## WO3(001) (monoclinic tungsten trioxide type) with a TiAl(101) overlayer
r2SCAN+rVV10 results
interface distance d_int: 0.81 angstrom

## ScS(100) [Fm-3m]/Cs2S3(010) [Cmc2_1]
r2SCAN+rVV10 with HSE06 band edges results
remark: this method failed a lab check: a barrier's change between two metals on one substrate
n-SBH: 0.69 eV
p-SBH: 1.73 eV

## a-La0.7Al0.3O1.5 on a 4H-SiC substrate
r2SCAN with hybrid band edges results
remark: a learned potential made the glass
ΔEv (hole barrier): 1.958 eV

## Hf3Mg on amorphous ZrO2
r²SCAN results
remark: a learned potential made the glass
electrode work function (WF) after interface cleavage: 3.520 eV
work of separation W_sep without relaxation: 3.711 J m-2

## F-43m GaP(100) on I-42d CaGeN2(001)
r2SCAN+rVV10 with HSE06 band edges results
band offset VBM(GaP) − VBM(CaGeN2): 1.13 eV
band offset CBM(GaP) − CBM(CaGeN2): -0.67 eV

## V8N(210) [P4_2/mnm]/V2AlC(0001) [P6_3/mmc] junction
r2SCAN+rVV10 results
work per unit area to separate the interface into two free surfaces: 5.11 J m-2
minimum distance across the interface d_min: 2.33 angstrom
junction contact potential: -0.71 eV

## MoSi2(001) (molybdenum disilicide type) with a Pt(111) overlayer
r2SCAN+rVV10 results
remark: this method failed its lab check
reversible work per unit area to separate the interface into two free surfaces: 4.79 J m-2
Wad (capped at 2γ_metal): 4.20 J m-2
wetting angle: 0 deg

## Mo solute in Ir at 600 K
r²SCAN results
free energy change per solute atom on segregation from the bulk to grain boundaries: -0.175 eV
lowest site segregation energy ΔE_seg: -0.265 eV
volume change per dissolved impurity atom: 0.949 Å³

## Ti3InN(100) [Pm-3m]/Ti5Si4(001) [P4_12_12] junction
r2SCAN+rVV10 results
work per unit area to separate the interface into two free surfaces: 3.46 J m-2
minimum distance across the interface d_min: 1.88 angstrom
junction contact potential: -0.72 eV

## AlSb(110) [F-43m]/Ta2O5(100) [C2/c] junction
r2SCAN+rVV10 results
work per unit area to separate the interface into two free surfaces: 0.58 J m-2
minimum distance across the interface d_min: 1.81 angstrom
interface dipole potential step ΔV: 0.22 eV

## SnS on WSi2N4
r2SCAN+rVV10 with HSE06 band edges results
band offset CBM(SnS) − CBM(WSi2N4): 0.097 eV

## In2O3(110) (bixbyite structure) with a Pb(111) overlayer
r2SCAN+rVV10 results
interface distance d_int: 2.38 angstrom

## β-Al0.75In0.25GaO3/β-Al1.5Ga0.5O3, coherently strained to (−201)-oriented β-Al0.5Ga1.5O3
a dielectric-dependent hybrid with spin–orbit coupling results
band offset CBM(β-Al1.5Ga0.5O3) − CBM(β-Al0.75In0.25GaO3): 0.726 eV
calculated bandgap of β-Al0.75In0.25GaO3: 5.602 eV
calculated bandgap of β-Al1.5Ga0.5O3: 6.791 eV

## ZrSSe/WTeS heterobilayer
HSE06 with r2SCAN's spin-orbit shift results
calculated bandgap of WTeS: 1.649 eV
calculated bandgap of ZrSSe: 1.376 eV

## film of Be on GaAs(110)
r2SCAN with HSE06 band edges results
remark: this method failed a lab check: a barrier's change between two contacts on one III–V crystal; this method failed a lab check: a barrier's change between two nitrides or other such compounds on Si or Ge
n-SBH: 0.40 eV
p-SBH: 0.83 eV
experiment: Be on GaAs: Schottky barrier for electrons = 0.81 eV (298 K, vacuum-cleaved surface, photoresponse)

## a-Si0.8Al0.2O1.9 on an InGaAs2 substrate
dielectric-dependent PBE0 results
remark: a learned potential made the glass; this method failed its lab check
calculated insulator bandgap Eg: 8.977 eV

## P63/mmc Cr2AlC(0001) on I4/mmm BaO2(001)
r2SCAN+rVV10 results
minimum distance across the interface d_min: 1.84 angstrom
interface dipole potential step ΔV: -0.32 eV

## ScSi(010) [Cmcm]/ZrSi2(021) [Cmcm] junction
r2SCAN+rVV10 results
work per unit area to separate the interface into two free surfaces: 1.95 J m-2
minimum distance across the interface d_min: 2.37 angstrom
junction contact potential: -2.15 eV

## R-3m Y2C(0001) on R3m InSe(0001)
r2SCAN+rVV10 results
minimum distance across the interface d_min: 2.93 angstrom
interface dipole potential step ΔV: -0.19 eV

## Zr(10-10) [P6_3/mmc]/Cu2CdSiS4(110) [Pmn2_1]
r2SCAN+rVV10 with HSE06 band edges results
remark: this method failed a lab check: a barrier's change between two metals on one substrate
n-SBH: 0.68 eV
p-SBH: 1.68 eV

## CuGaSe2(110) [I-42d]/CuCl(110) [F-43m] junction
r2SCAN+rVV10 with HSE06 band edges results
remark: this method missed its lab check
band offset VBM(CuGaSe2) − VBM(CuCl): 0.47 eV
band offset CBM(CuGaSe2) − CBM(CuCl): -0.53 eV

## SrMg(110) [Pm-3m]/SrSb2O6(10-11) [P-31m] junction
r2SCAN+rVV10 results
remark: this method failed a lab check: work of separation
work per unit area to separate the interface into two free surfaces: 3.73 J m-2

## PtSb(10-10) [P6_3/mmc]/Hg2GeSe4(210) [I-4]
r2SCAN+rVV10 with HSE06 band edges results
remark: this method failed a lab check: a barrier's change between two metals on one substrate
n-SBH: 0.29 eV
p-SBH: 0.83 eV

## AlF3(01-12) [R-3c]/Li2S(111) [Fm-3m] junction
r2SCAN+rVV10 results
work per unit area to separate the interface into two free surfaces: 0.30 J m-2
minimum distance across the interface d_min: 1.86 angstrom
interface dipole potential step ΔV: -0.13 eV

## a-Y0.6Dy0.4O1.5 on a 4H-SiC substrate
r2SCAN with hybrid band edges results
remark: a learned potential made the glass; 4f levels left out
ΔEv (hole barrier): 2.482 eV

## MgAl2O4(001) (spinel type) with an Au(111) overlayer
r2SCAN+rVV10 results
interface distance d_int: 2.64 angstrom

## film of Hf5Ga3 on CdS(10-10)
r²SCAN results
interfacial energy σ: -0.68 J m-2

## SrZrO3/KNbO3 on SrSn0.75Ti0.25O3(001)
a dielectric-dependent hybrid with spin–orbit coupling results
band offset VBM(SrZrO3) − VBM(KNbO3): -0.531 eV
calculated bandgap of SrZrO3: 5.869 eV
calculated bandgap of KNbO3: 2.866 eV

## Ru(0001) [P6_3/mmc]/Ti2AlN(0001) [P6_3/mmc] junction
r2SCAN+rVV10 results
work per unit area to separate the interface into two free surfaces: 5.96 J m-2
minimum distance across the interface d_min: 2.45 angstrom
junction contact potential: 0.41 eV

## crystalline AgRh on amorphous HfO2
r²SCAN results
remark: a learned potential made the glass
electrode work function (WF) after interface cleavage: 4.854 eV
work of separation W_sep without relaxation: 1.073 J m-2

## film of ErPt2 on AlN(0001)
r2SCAN with HSE06 band edges results
remark: this method failed its lab check; 4f levels left out
n-SBH: 2.93 eV
p-SBH: 2.68 eV

## Ni2Si(100) [Pnma]/AlAs(100) [F-43m] junction
r2SCAN+rVV10 results
minimum distance across the interface d_min: 2.25 angstrom
interface dipole potential step ΔV: -0.72 eV